{"compound": "Pb4GeTeS4", "space_group": "#160", "method": "HSE06", "calculated VBM–CBM gap [eV]": 0.88}
{"compound": "Sc4SeS2", "space_group": "#166", "method": "r2SCAN", "G [GPa]": 47, "Young's modulus [GPa]": 120}
{"compound": "CdIn4Sb4Se", "space_group": "#8", "method": "HSE06", "calculated VBM–CBM gap [eV]": 0.38}
{"compound": "La4Sn3", "space_group": "#220", "method": "r2SCAN+rVV10", "enthalpy of formation [eV per atom]": -0.94}